| Crystal | Symmetry | System | Method | Maximum first-shell bond length around nitrogen [Å] | Mean lateral strain ε_lat [%] |
|---|---|---|---|---|---|
| Ge5N8Si | Pm, #6 | -1% axial strain in the [010] direction | PBEsol | 1.873 | 0.205 |
| HfNTi | Cmmm, #65 | -1% axial strain in the [100] direction | r²SCAN | 2.222 | 0.188 |